Simulation summary

Formula & System & Theory & Remark & QCC C_Q for Zn-67 [MHz] & η$_{Q}$ \\
\hline
reduced-density amorphous InGaZnO$_{4}$ (ρ = 5.24 g cm⁻³) & Zn atom (neighbours O at 1.87, 1.90 and 1.94 Å; nearest metal Ga at 3.12 Å; 3.5 Å from the defect) at interstitial H (charge +1; as a hydroxyl; nearest metals Zn at 2.5 Å, In at 2.7 Å, Ga at 3.2 Å, Ga at 3.4 Å and Zn at 3.5 Å) & r2SCAN meta-GGA & such values missed their lab check; a learned potential made the glass & 50.8 & 0.17 \\